Calculated properties

PBEsol run on beryllium niobium oxide Be5NbO6 (C2/m) finished: E_form = -1.91 eV per atom
r2SCAN run on Ba3P2Se8 (R-3m) finished: E_form = -1.23 eV per atom
r2SCAN run on PbZnS2 (R-3m) finished: E_form = -0.62 eV per atom
PET-OMAD-S (machine-learned potential) run on lanthanum palladium gallium nitride LaPdGaN (P4/nmm) finished: E_form = -0.96 eV per atom
PBEsol run on LuInOSe2 (P4/nmm) finished: E_form = -1.73 eV per atom
r2SCAN run on rubidium potassium niobium oxide RbK2Nb3O9 (P3m1) finished: E_form = -2.80 eV per atom
PBEsol run on HfZrO4 (Pc) finished: E_form = -3.54 eV per atom
PBEsol run on palladium iridium silicide PdIr2Si2 (P-3m1) finished: E_form = -0.58 eV per atom